Simulation summary

crystal	case	theory	remark	result
perovskite modification of PbTiO$_3$	P1 film in (111) orientation, strained -2% along both in-plane directions	DFT (PBEsol)	not checked against measurements; functionals give different space groups	lowest optical phonon frequency at q = 0 (20-atom cell, no non-analytic correction) 51 1/cm; maximum zone-center optical frequency ω$_{max}$ for the 20-atom cell excluding LO-TO splitting 805 1/cm
Sr-alloyed rock-salt CaO containing 1 Sr in place of Ca per 16 formula units	stress-free, space group Im-3m	DFT (PBEsol)	not checked against measurements	lowest optical phonon frequency at q = 0 (32-atom cell, no non-analytic correction) 147 1/cm; maximum zone-center optical frequency ω$_{max}$ for the 32-atom cell excluding LO-TO splitting 491 1/cm
perovskite-type BaTiO$_3$/BaSnO$_3$ superlattice with (110) interfaces	1 cation layers alternating with 1, no applied stress, P4mm space group	DFT (PBEsol)	not checked against measurements	lowest optical phonon frequency at q = 0 (40-atom cell, no non-analytic correction) 88 1/cm; maximum zone-center optical frequency ω$_{max}$ for the 40-atom cell excluding LO-TO splitting 769 1/cm